Simulation summary

At the r2SCAN meta-GGA level, an O atom (bonded to 1 Ga and 2 Zn; 3.50 Å from the defect) at an O vacancy (charge +2; the missing O was bonded to 1 Ga and 3 Zn; nearest metals Zn at 2.0 Å, Zn at 2.5 Å, Zn at 2.8 Å, Zn at 2.8 Å and Ga at 3.0 Å) in non-crystalline In–Ga–Zn oxide with [In]:[Ga]:[Zn] = 1:3:6 (remark: such values missed their lab check; a learned potential made the glass; includes a lasting rearrangement of the glass) shows an oxygen-17 quadrupolar coupling C_Q of 5.83 MHz and a η_Q of 0.40.
According to r2SCAN meta-GGA, an O atom (neighbours Ga at 1.85 Å (which has 5 O), Zn at 1.89 Å (4 O), Ga at 1.90 Å (5 O); 3.61 Å from the defect) at interstitial H (charge -1; as H on metal; nearest metals Zn at 1.7 Å, Ga at 1.7 Å, Zn at 2.7 Å, Zn at 3.0 Å and Zn at 3.1 Å) in amorphous Ga-Zn-O with Ga:Zn = 1:2 (remark: such values missed their lab check; a learned potential made the glass; usually not the lowest form at this charge) has an oxygen-17 quadrupolar coupling C_Q of 3.85 MHz and a η_Q of 0.70.